Simulation summary

[r²SCAN] Fe6Ge5 [C2/m], T = 300 K (remark: metallic, and in good metals electrons carry most of the heat; the lattice part leaves out scattering by electrons, so may be too high): κ_L along a = 3.0 W/(m·K), κ_lat (b axis) = 2.8 W/(m·K), lattice thermal conductivity along the c axis = 2.3 W/(m·K)
[r²SCAN] CaB5O7F3 [Cmc21], T = 300 K: wavenumber below which modes carry 50% of the heat in a polycrystal with 100 nm grains = 87 cm⁻¹, wavenumber below which modes carry 90% of the heat in a polycrystal with 100 nm grains = 580 cm⁻¹